Computed values

α-cristobalite SiO2(101) with 4.9 single silanols per nm², band of the O-H stretch of hydrogen-bonded OH bonded to Si (one mode per cell) at the reacting site before the step Zn-O-H* + HfCl4 → Zn-O-HfCl3* + HCl (earlier: ZnMe2 binds at O-H and loses Me as CH4, then H2O replaces the grafted group's Me with OH, releasing CH4), 1.6 nm² cell | r2SCAN+rVV10 (remark: such values missed their lab check in r2SCAN+rVV10) | harmonic wavenumber: 2988 cm-1 | harmonic wavenumber with D in place of H: 2187 cm-1
β-Si3N4(10-10) with NH2 and NH coverages of 4.5 and 4.5 nm⁻², band of the rock of CH3 bonded to N (the highest in wavenumber of 3 such; 3 modes per cell) at the reacting site after the step N-H* + Hf(NMe2)4 → N-Hf(NMe2)3* + HNMe2, A_cell = 1.3 nm² | r2SCAN+rVV10 (remark: such values missed their lab check in r2SCAN+rVV10; the product may have lower forms) | harmonic wavenumber (intensity-weighted mean): 1270 cm-1
amorphous InGaZnO4 with 6.9 OH per nm², band of the rock of CH3 bonded to Si (mixed with the antisymmetric Si-C stretch of CH3 bonded to Si; the 3rd highest in wavenumber of 3 such; one mode per cell) at the reacting site before the step O-H* + O-SiMe2(NMe2)* → (O)2SiMe2* + HNMe2 (earlier: SiMe2(NMe2)2 binds at O-H and loses NMe2 as HNMe2), 1.2 nm² cell | r2SCAN+rVV10 (remark: such values missed their lab check in r2SCAN+rVV10; one small patch, and a learned potential made the glass) | harmonic wavenumber: 682 cm-1 | harmonic wavenumber with D in place of H: 544 cm-1
AlN(10-10) with OH and H coadsorbed one per site on all first-layer Al and N atoms respectively, band of the antisymmetric deformation of CH3 bonded to N (12 modes per cell) at the reacting site after the step O-H* + Hf(NMe2)4 → O-Hf(NMe2)3* + HNMe2, A_cell = 0.9 nm² | DFT (PBEsol) (remark: the product may have lower forms) | harmonic wavenumber (intensity-weighted mean): 1414 cm-1
clean, 2×1-reconstructed (001) face of silicon, band of the scissor of GeH2 bonded to Ge (mixed with the scissor of GeH2 bonded to two Ge; one mode per cell) at the reacting site after the step Ge2H6(g) → Ge2H5* + H* (at the two atoms of one dimer (bare Ge and bare Ge)), A_cell = 2.4 nm² | r2SCAN+rVV10 (remark: the product may have lower forms) | harmonic wavenumber: 831 cm-1 | harmonic wavenumber with D in place of H: 592 cm-1
HfO2 (#29), lanthanum–hydrogen complex (La(Hf)–H(i)), charge -2, C1 symmetry, local vibrational mode: the 3rd highest of 3 | PBEsol at r2SCAN's lattice | harmonic wavenumber: 1114 cm-1